Simulation summary

WC predicts that a hafnium-on-calcium substitution (9-fold site) in Ca3Ga3Ni2 in P21/m (on 1 of 12 sublattice sites) has a DOS within ~0.4 eV of EF of 0.658 states/eV per atom.

PBEsol gives a nitrogen-on-oxygen substitution (6-fold site) in Ac2O3 in P-3m1 (on 1 of 27 sublattice sites) a substitution energy E_sub of 5.3 eV.

TASK gives the (001) surface plane of As2Cd in P21/c (t_film = 12.3 Å) an ionisation energy of 5.0 eV.

vdW-DF3-opt2 predicts that a tungsten-on-molybdenum substitution in CoMo2Rh in P4/mmm (on 1 of 16 sublattice sites) has a DOS within ~0.4 eV of EF of 0.743 states/eV per atom.

r2SCAN gives Co2Ni3Pd2 in R3m a formation energy per atom of 0.1 eV/atom.

PBEsol gives the (11-20) surface plane of MgN2Ti in R-3m (t_film = 7.5 Å) an ionisation energy of 4.2 eV.

LAK predicts that neutral nitrogen at an interstitial site in AlC2GeMo4 in P-6m2 (32-site supercell, all Δμ = 0 relative to the elemental phases) (remark: doubtful: it includes the strain energy of another functional's geometry) has a formation enthalpy of -1.0 eV.

r2SCAN+D4 predicts that the (110) surface plane of BPSi2 in I-42d (t_film = 5.3 Å) has an electron work function of 4.8 eV.

PBEsol predicts that a gallium-on-zinc substitution (6-fold site) in CaZn2 in P63/mmc (on 1 of 24 sublattice sites) has a DOS within ~0.4 eV of EF of 0.441 states/eV per atom.

r2SCAN gives Y2Ge2O7 in C2/m a calculated density of 4.648 g/cc, an avg. NN distance rNN of 1.841 Å, an a-axis lattice constant of 7.005 Å, a b-axis length of 9.148 Å, a cell parameter along the c axis of 4.962 Å and a β angle of the conventional unit cell of 102.1 °.

HSE06+D3(BJ) gives In8S3Se3Te2 in Pm a theoretical max. energy gap near EF of 1.273 eV and a theoretical energy gap between occupied and unoccupied states of 1.273 eV.

BEEF-vdW predicts that Ca5In4Zn in P4/mmm (remark: doubtful: it includes the strain energy of another functional's geometry) has a formation energy per atom of -0.4 eV/atom.